Calculated properties

Crystal	Space group	System	Method	no-phonon line energy for electron trapping by the defect in charge state +1 [eV]	Lattice reorganization energy λ (e⁻ capture, initial q = +1) [eV]	Mean phonon energy E_ph for capture of an electron by the +1 charge state [meV]	Lower bound on the Huang–Rhys factor S for electron capture in charge state +1	Classical barrier for nonradiative electron capture in the +1 charge state [eV]	Peak photon energy emitted if electron capture by the +1 charge state is radiative [eV]
BeAl2SiN4	No. 121	Mn_Al defect	r²SCAN with HSE06 band edges	2.51	0.75	93	8.0	1.03	1.76